Q: What does PBEsol ΔSCF on r2SCAN geometries give for the N–Si complex (N_{P}–Si_{Ga}) in zinc-blende gallium(III) phosphide (charge -1, atom: N with 1 Si at 1.72 Å and 2 Ga at 1.95 Å, part of the defect) (remark: such values missed their lab check; one k-point can split like atoms by about 0.3 eV)?
A: The N 1s core-level shift with respect to N_P in the 0 charge state is -1.25 eV.

Task: estimate the r2SCAN + one-dimensional multiphonon theory with HSE06 coupling result for a Cu atom occupying a Ga lattice site (Cu_{Ga}) in cubic gallium(III) arsenide (spin magnetic moments of 1 and 0 μB in charge states -1 and -2, respectively) (remark: from an extrapolated curve; other routes probably dominate; such values missed their lab check badly, and real capture can be far faster).
Answer: σ_p(T = 300 K) for direct multiphonon capture of a hole at a defect of charge -2 2.8e-19 cm²